Q: What does r2SCAN+rVV10 give for Be3Ge2SiAs6 (space group #122)?
A: The mass density is 4.66 g/cm^3, the E_compound − E_competing phases is 1 meV per atom and the cohesive energy (E_coh) is 3.84 eV atom⁻¹.

Q: What does the study of adsorption in BEEF-vdW (on RPBE's structures) give for a Ni5Ga2P(010) slab (space group #65) (slab: large)?
A: The BEEF-vdW ensemble spread in ΔE_ads(COOH) is 0.18 eV, the BEEF-vdW ensemble spread in ΔE_ads(HCOO) is 0.20 eV and the BEEF-vdW ensemble standard deviation of E_ads(COOH) − E_ads(HCOO) is 0.10 eV.

Q: What does r²SCAN give for Sc8SbO4(AsO4)7 (space group #121)?
A: The total magnetic moment per atom is 0.00 μB/atom.

Task: estimate the r²SCAN result for Sc2ZrMoN4 (space group #2).
Answer: rigidity modulus 160 GPa and modulus of elasticity in tension 394 GPa

Q: What does PBEsol give for Ti3VC3N (space group #214)?
A: The rigidity modulus is 213 GPa and the modulus of elasticity in tension is 513 GPa.

Q: What does r²SCAN give for Sc3Zr6C8 (space group #156) (remark: the magnetic order is undecided)?
A: The total magnetic moment per atom is 0.05 μB/atom.

Q: What does optB86b-vdW give for LiGaNb2Se4Cl3 (space group #146)?
A: The total magnetic moment per atom is 0.00 μB/atom.

Q: What does r²SCAN give for Ta4CN3 (space group #5)?
A: The volume is 10.9 A^3/atom.